Simulation summary

Sr3Ni2Sn3 (space group C2/m) / r²SCAN (remark: metallic, and in good metals electrons carry most of the heat) / bulk over shear modulus 1.94 / longitudinal sound speed 3.50 km/s / transverse sound speed 1.94 km/s / mean sound speed 2.16 km/s / Debye temperature 214 K / minimum lattice thermal conductivity 0.45 W/(m K)